DFT-PBE run on PbCo4Fe2Si in R-3m, no. 166 finished: largest spin moment on one atom = 2.735 μB
PBE+U run on MnCuBaF7 in C2/c, no. 15 finished: largest spin moment on one atom = 3.830 μB
DFT-PBE run on rhodochrosite (MnCO3) in R-3c, -0.5% biaxial strain in the (10-10) plane finished: largest spin moment on one atom = 4.390 μB, energy relative to the unstrained cell = 0.332 meV/atom, mean in-plane stress, positive in tension = -0.779 GPa [experimental value: unstrained MnCO3 (calcite, R-3c): ordered moment = 5 μB (for Mn)]
PBE+U run on RbGaMnO4 in Imm2 finished: largest spin moment on one atom = 3.130 μB